Simulation summary

When the yttrium magnesium copper arsenide YMgCuAs2 (P3m1) is calculated with HSE06 hybrid DFT, the theoretical band-gap energy is 0.80 eV.

When Ga5Cu3P2Se6 (I-43m) is calculated with HSE06 hybrid DFT, the theoretical band-gap energy is 1.48 eV.

We ran r2SCAN meta-GGA on the yttrium magnesium gold oxide YMgAuO3 (P3m1) and found that its theoretical band-gap energy is 2.31 eV.

When rock-salt barium monoselenide (Fm-3m) is calculated with HSE06 hybrid DFT, the theoretical band-gap energy is 2.81 eV. Experiment gives it a band gap of 3.42 eV (NaCl type, single crystal, 2 K, indirect, X conduction band to Gamma valence band).